Calculated properties

Task: estimate the ωB97M-V//ωB97X-D3(BJ) result for F⁻ formation from gas-phase NbFCl$_2$⁻ by neutral loss of NbCl$_2$ (remark: not checked against measurements).
Answer: dissociation energy at 0 K 4.26 eV

Task: estimate the ωB97M-V//ωB97X-D3(BJ) result for the reaction OsOCl$_2$⁺(g) → OsOCl⁺(g) + Cl(g) (remark: not checked against measurements; includes a large, rough spin-orbit shift; a ground state's spin is unsure).
Answer: dissociation energy at 0 K 3.86 eV

Task: estimate the r²SCAN result for magnesium and molybdenum co-doped tetragonal-phase ZrO$_2$ (P42/nmc), at 3.12% and 3.12% of cation sites, respectively (fully relaxed Zr$_{30}$MgMoO$_{64}$ supercell, one special quasi-random structure) (remark: not checked against measurements).
Answer: mean optical permittivity 5.08

Q: What does r²SCAN give for interstitial B (B$_{\mathrm{i}}$) in hexagonal lanthanum(III) oxide?
A: The distance from the B atom to its nearest neighbour, O (charge +3) is 1.38 Å, the distance from the B atom to its nearest neighbour, O (charge -1) is 1.36 Å and the distance from the B atom to its nearest neighbour, O (charge -3) is 1.42 Å.

Task: estimate the r2SCAN+rVV10 result for one H2O molecule in reduced-density amorphous SiO$_2$ (single-cell bottleneck in a ring containing 9 silicon and 9 oxygen atoms, center-to-nearest-atom distance 2.33 Å in the pristine glass, closest approach 1.86 Å between H and O, evaluated at the transition state) (remark: the glass is a bond-switching model).
Answer: harmonic wavenumber of the guest with the glass held still (highest mode) 3840 cm-1, harmonic wavenumber of the guest with the glass held still (2nd highest mode) 3750 cm-1, harmonic wavenumber of the guest with the glass held still (3rd highest mode) 1590 cm-1, harmonic wavenumber of the guest with the glass held still (4th highest mode) 480 cm-1, harmonic wavenumber of the guest with the glass held still (5th highest mode) 460 cm-1 and harmonic wavenumber of the guest with the glass held still (6th highest mode) 280 cm-1

Q: What does HSE06 give for V_O + SH near the interface of a-SiO$_2$ on a-InGaZnO$_4$ (model no. 2) (1.2 Å into the a-InGaZnO$_4$ from interface 1) (remark: one site in one model; shallow levels aren't counted; the passivant doesn't stay bonded at the defect; includes a wider rearrangement of the stack)?
A: The stable charge across the gap of amorphous InGaZnO4 is 1 e.

Task: estimate the PBE0-D3(BJ)//ωB97X-D3(BJ) result for gaseous HfF4(NCMe) (name: (acetonitrile)tetrafluorohafnium) (remark: not checked against measurements).
Answer: vertical ionization energy 12.63 eV, adiabatic ionization energy (the cation is rearranged) 10.78 eV, adiabatic electron affinity 0.84 eV and anion vertical detachment energy 2.91 eV

Q: What does r2SCAN+rVV10 give for the reaction Si-O + NH3 → Si-NH2 + H-O of one molecule with one Si-O bond in amorphous SiO2 with one OH group to six Si (modelled as Si36O75H6) (at one 1.61 Å bond picked as typical, with the attacked Si bonded to 4 O, and the leaving O to 2 Si at an angle of 134° to the bond, at the transition state) (remark: the glass is a bond-switching model)?
A: The distance from the attacked Si to the leaving O is 2.66 Å, the distance from the attacked Si to the molecule's N is 1.80 Å, the distance from the molecule's N to the transferred H is 1.04 Å and the distance from the leaving O to the transferred H is 1.77 Å.

Q: What does HSE06 on r2SCAN geometries give for an In atom (with a share of the trapped electrons; neighbours O at 2.16, 2.19, 2.48 and 2.56 Å; nearest metal Ga at 2.61 Å; 1.82 Å from the defect) at an O vacancy holding one H (charge -1; as H on metal; the missing O was bonded to 3 Ga; nearest metals Ga at 1.6 Å, In at 1.8 Å, Ga at 2.1 Å, Ga at 3.1 Å and Ga at 3.4 Å) in amorphous In-Ga mixed oxide with a molar In-to-Ga ratio of 1:5 (remark: such values missed their lab check, which had only other elements; a learned potential made the glass; metals trap two of the electrons, and in HSE06 such forms are almost never as stable as charge +1; the sign means little, as η is near 1)?
A: The quadrupole coupling C_Q of ¹¹⁵In is 313 MHz and the field-gradient asymmetry η is 0.92.

Q: What does r2SCAN ΔSCF on r2SCAN+rVV10 geometries give for a C atom (in C8H10ORu; bonded to 3 H and C) of reacted RuCpEt(CO)2 (split into C8H10ORu (on Ru) and CO (on Ru)) on pristine Ru(0001) (surface concentration Γ = 0.99 nm⁻²) (remark: its lab check passed, but had no case like this; other products may be lower)?
A: The core-level C 1s binding energy (from the Fermi level, calibrated to one measured line) is 284.38 eV.

Task: estimate the LAK result for Li$_2$IrIn (No. 216) (r²SCAN geometry).
Answer: mean Fermi velocity 9.10 ×10⁵ m/s

Task: estimate the TASK on r2SCAN+rVV10 geometries result for tetragonal (P4mm) BaTiO$_3$(001) sandwiched between short-circuited Ag(001) electrodes (17 cation planes thick, ending in BaO, fcc Ag strained to fit the film, abrupt single-domain model) (remark: not checked against measurements; sensitive to the k-mesh).
Answer: out-of-plane electric field in the film (negative if it opposes the polarization) -2.8 MV/cm

Task: estimate the B2GP-PLYP-D3(BJ)//ωB97X-D3(BJ) result for the gas-phase dissociative ionization e⁻ + InHMeCl → InMeCl⁺ + H + 2 e⁻ (remark: not checked against measurements).
Answer: thermochemical threshold energy at 0 K 9.70 eV

Q: What does ωB97M-V/C-PCM//B3LYP-D4 give for the aqueous cleavage of the Si-N bond of SiF3-NH2 (a cluster model of silicon nitride) by water (helped by H3PO4) (3 further explicit waters, etchant at 1 mol/L, associative path) (remark: this method missed its lab check; the change with temperature is unreliable; ωB97M-V's Si-N barriers are far below those from measured etch rates)?
A: The log10 of the Eyring rate per bond in s⁻¹ (80 °C, 1 mol/L of etchant) is 3.5 and the log10 of the Eyring rate per bond in s⁻¹ (160 °C, 1 mol/L of etchant) is 4.7.

Task: estimate the PBE0-D3(BJ)//ωB97X-D3(BJ) result for the product complex of the gas-phase protolysis CoCp2 + CH3OH → Co(CH3O)Cp + CpH (doublet) (remark: not checked against measurements).
Answer: enthalpy at 298 K relative to the separated reactants 51.3 kJ/mol

Task: estimate the r2SCAN-D4//ωB97X-D3(BJ) result for the gas-phase ion-pair formation e⁻ + ZrF(NMe2) → Zr(NMe2)⁺ (rearranged) + F⁻ + e⁻ (remark: not checked against measurements; a ground state's spin is unsure).
Answer: thermochemical threshold energy at 0 K 9.12 eV